Mg₂Cd₃S₃Se₂ in R3m (+3% biaxial strain in the (0001) plane, other dimensions held) was studied in PET-MAD-S 1.6+D3(BJ) (machine-learned potential), where its strain energy per atom equals 17.24 meV/atom and its mean biaxial stress (tension positive) equals 3.437 GPa. Within PBEsol+U, scheelite-type ScVO₄ (-0.75% biaxial strain in the (001) plane) is found to have a strain energy per atom of 1.444 meV/atom and a mean biaxial stress (tension positive) of -2.695 GPa. TiAs2S6 in R3 (+1.5% biaxial strain in the (0001) plane) was studied in r²SCAN+D3(BJ), where its strain energy per atom equals 2.793 meV/atom and its mean biaxial stress (tension positive) equals 1.236 GPa. Within PBEsol, AgCd2AlTe4 in I-42m (+1.5% biaxial strain in the (001) plane) is found to have a strain energy per atom of 1.902 meV/atom and a mean biaxial stress (tension positive) of 0.628 GPa. Within r2SCAN, BeH₂ in I-42d (-3.6% uniaxial strain along [100], other dimensions held) is found to have a strain energy per atom of 2.452 meV/atom and a longitudinal stress in uniaxial tension (+) or compression (−) of -2.404 GPa. Within r2SCAN, GaAs in P42/mnm (+1.2% biaxial strain in the (001) plane) is found to have a strain energy per atom of 2.829 meV/atom and a mean biaxial stress (tension positive) of 1.555 GPa. Within PBEsol, β-Al₂TiO₅ (+1% uniaxial strain along [001]) is found to have a strain energy per atom of 0.714 meV/atom and a longitudinal stress in uniaxial tension (+) or compression (−) of 2.216 GPa. BAlAs₂ in Pmm2 (+3% biaxial strain in the (001) plane, other dimensions held) was studied in PBEsol, where its strain energy per atom equals 20.57 meV/atom and its mean biaxial stress (tension positive) equals 5.784 GPa.